{"formula": "Ru(0001), with a quarter layer of O in hcp hollows (2×2)", "case": "Cl atom (bonded to Nb, and to Ru of the surface; one of 2 alike) of intact adsorbed NbCl5, coverage 0.99 per nm²", "xc": "r²SCAN on r²SCAN+rVV10 geometries", "ground-state Bader charge of Cl [e]": -0.53, "QTAIM charge of Cl in the presence of the core hole, including the hole's charge [e]": -0.01, "increase in the adsorbate's Bader electron population with the core hole (an overestimate of the charge transfer)": 0.67}
{"formula": "Ir(111), with a quarter layer of O in fcc hollows (2×2)", "case": "Cl atom (bonded to In, and to Ir of the surface; one of 2 alike) of intact adsorbed InCl3, coverage 0.98 per nm²", "xc": "r²SCAN on r²SCAN+rVV10 geometries", "remark": "partly dissociated, with a bond stretched by over 18%", "ground-state Bader charge of Cl [e]": -0.45, "QTAIM charge of Cl in the presence of the core hole, including the hole's charge [e]": 0.03, "increase in the adsorbate's Bader electron population with the core hole (an overestimate of the charge transfer)": 0.63}
{"formula": "bare TiN(100) surface", "case": "Cl atom (bonded to W) of intact adsorbed WOCl4, coverage 0.86 per nm²", "xc": "r²SCAN on r²SCAN+rVV10 geometries", "remark": "a charge-transfer final state, so the main line may lie higher", "QTAIM charge of Cl in the presence of the core hole, including the hole's charge [e]": 0.03, "increase in the adsorbate's Bader electron population with the core hole (an overestimate of the charge transfer)": 0.82}
{"formula": "(-111)-oriented monoclinic HfO2 with a hydroxylated surface holding 2.3 terminal OH, 2.3 bridged OH and 2.3 H2O per square nanometre", "case": "Cl atom (bonded to Hf of the surface; accepting an H bond from O; Cl-surface Hf 2.60 Å) of reacted Si2Cl6 (split into Cl4Si2 (on O) and 2 × Cl (on Hf)), coverage 0.76 per nm²", "xc": "r²SCAN on r²SCAN+rVV10 geometries", "remark": "other products may be lower", "ground-state Bader charge of Cl [e]": -0.68, "QTAIM charge of Cl in the presence of the core hole, including the hole's charge [e]": 0.01, "increase in the adsorbate's Bader electron population with the core hole (an overestimate of the charge transfer)": 0.21}
{"formula": "amorphous Al2O3 bearing 7.2 fluorine atoms per square nanometer", "case": "Cl atom (bonded to Si; one of 2 alike) of intact adsorbed SiHCl3, coverage 0.90 per nm²", "xc": "r²SCAN on r²SCAN+rVV10 geometries", "remark": "one small patch, and a learned potential made the glass; the surface is metastable, as it has a lower form; at best metastable, as a reacted form is lower", "ground-state Bader charge of Cl [e]": -0.71, "QTAIM charge of Cl in the presence of the core hole, including the hole's charge [e]": 0.04, "increase in the adsorbate's Bader electron population with the core hole (an overestimate of the charge transfer)": 0.06, "difference between the highest and lowest initial-state Cl 2p3/2 shifts of like atoms [eV]": 0.06}
{"formula": "bare W(110)", "case": "Cl atom (bonded to 3 W of the surface) of reacted SiH3Cl (split into SiH3 (on W) and Cl (on W)), coverage 0.88 per nm²", "xc": "r²SCAN on r²SCAN+rVV10 geometries", "remark": "other products may be lower", "ground-state Bader charge of Cl [e]": -0.63, "QTAIM charge of Cl in the presence of the core hole, including the hole's charge [e]": -0.13, "increase in the adsorbate's Bader electron population with the core hole (an overestimate of the charge transfer)": 0.56}
{"formula": "α-cristobalite SiO2(101) with 4.9 Q³ silanols/nm²", "case": "Cl atom (bonded to Ga; one of 5 alike) of intact adsorbed Ga2Cl6, coverage 0.61 per nm²", "xc": "r²SCAN on r²SCAN+rVV10 geometries", "remark": "partly dissociated, with a bond stretched by over 18%", "ground-state Bader charge of Cl [e]": -0.53, "QTAIM charge of Cl in the presence of the core hole, including the hole's charge [e]": 0.16, "increase in the adsorbate's Bader electron population with the core hole (an overestimate of the charge transfer)": 0.08, "difference between the highest and lowest initial-state Cl 2p3/2 shifts of like atoms [eV]": 0.39}
{"formula": "bare Si0.5Ge0.5(100), with buckled dimers (p(2×2))", "case": "Cl atom (bonded to Ta; Cl-Ta 2.25 Å) of intact adsorbed TaCl5, coverage 0.82 per nm²", "xc": "r²SCAN on r²SCAN+rVV10 geometries", "remark": "one random arrangement of the alloy; partly dissociated, with a bond stretched by over 18%", "ground-state Bader charge of Cl [e]": -0.47}
{"formula": "pristine Pt(111)", "case": "Cl atom (in Cl2Si; bonded to Si; one of 2 alike) of reacted Si2Cl6 (split into Cl3Si (on Pt), Cl2Si (on Pt) and Cl (on Pt)), coverage 0.94 per nm²", "xc": "r²SCAN on r²SCAN+rVV10 geometries", "remark": "other products may be lower", "ground-state Bader charge of Cl [e]": -0.72, "QTAIM charge of Cl in the presence of the core hole, including the hole's charge [e]": -0.04, "increase in the adsorbate's Bader electron population with the core hole (an overestimate of the charge transfer)": 0.82, "difference between the highest and lowest initial-state Cl 2p3/2 shifts of like atoms [eV]": 0.24}
{"formula": "hydroxyl-covered monoclinic ZrO2(-111) with a bridging OH density of 4.5 × 10¹⁴ cm⁻²", "case": "Cl atom (bonded to Zr of the surface) of intact adsorbed Si2Cl6, coverage 0.75 per nm²", "xc": "r²SCAN on r²SCAN+rVV10 geometries", "remark": "partly dissociated, with a bond stretched by over 18%; a bond of the surface opens", "ground-state Bader charge of Cl [e]": -0.73, "QTAIM charge of Cl in the presence of the core hole, including the hole's charge [e]": -0.03, "increase in the adsorbate's Bader electron population with the core hole (an overestimate of the charge transfer)": 0.19}
{"formula": "Si(100)-(2×1), with one H on each dimer atom", "case": "Cl atom (bonded to Mo; Cl-Mo 2.25 Å; one of 2 alike) of intact adsorbed MoOCl4, coverage 0.85 per nm²", "xc": "r²SCAN on r²SCAN+rVV10 geometries", "remark": "partly dissociated, with a bond stretched by over 18%; at best metastable, as a reacted form is lower; a bond of the surface opens", "ground-state Bader charge of Cl [e]": -0.48, "difference between the highest and lowest initial-state Cl 2p3/2 shifts of like atoms [eV]": 0.09}
{"formula": "clean hexagonal La2O3(0001)", "case": "Cl atom (bonded to Mo, and to La of the surface) of intact adsorbed MoO2Cl2, coverage 0.83 per nm²", "xc": "r²SCAN on r²SCAN+rVV10 geometries", "ground-state Bader charge of Cl [e]": -0.62}